First-principles data

When [Al(SH)]⁺ → [SH]⁺ + Al (gas phase) is calculated with ωB97M-V//ωB97X-D3(BJ) (remark: not checked against measurements), the dissociation energy at 0 K is 5.80 eV.